Formula  Symmetry  System  Theory  Remark  Result
ordered Ge2.5Si0.5N4  F-43m, #216  +1% [001] uniaxial strain  DFT-PBE  -  mean electron effective mass 0.39 electron masses
InSe  -  sheet  DFT (LDA)  without LO-TO splitting  highest zone-center phonon frequency 232 cm⁻¹
FeMn2CSn  P4/mmm, #123  +3% [100] uniaxial strain  DFT-PBE  -  lattice constant c 3.880 Å; density 8.245 g/cm³; mean distance to the nearest neighbour 2.105 Å; shortest distance from Sn to its first shell of neighbours 2.735 Å; longest distance from Sn to its first shell of neighbours 2.783 Å; mean transverse strain -0.477 %
Bi2Te2Se  -  sheet, -2% biaxial strain in its plane  r²SCAN+D3(BJ)  -  ionization potential 5.41 eV